Formula, Method, Remark, Mass per unit volume [g/cm3], Young's modulus [GPa], Average atomic coordination, Average bond length [Å], Energy of formation ΔEf [eV atom⁻¹]
"amorphous germanium-arsenic-tellurium-selenium (32 at.% Ge, 14 at.% As, 30 at.% Te and 24 at.% Se)", r2SCAN+rVV10, a learned potential made the glass, 4.925, 23.0, 2.81, 2.535, -0.0260